According to r2SCAN+rVV10, the reaction O-H* + RuCp2 → O-Ru(C5H5)* + CpH (RuCp2 = bis(cyclopentadienyl)ruthenium) on SiOCH, modeled as methylated amorphous SiO2 with 2.8 Si-CH3 and 1.4 OH per nm² (1.45 nm² surface unit cell) (remark: one patch of a glass that a learned potential made; the slab may have a lower form) has a H-C distance at the transition state (a bond that the reaction forms) of 1.35 Å, a Ru-O distance at the transition state (a bond that the reaction forms) of 2.16 Å, a O-H distance at the transition state (a bond that the reaction breaks) of 1.26 Å, a Ru-C distance at the transition state (a bond that the reaction breaks, shortest of 5) of 2.16 Å, a Ru-C distance at the transition state (a bond that the reaction breaks, longest of 5) of 3.09 Å and a lower bound on the transition state's imaginary frequency of 1084 cm-1.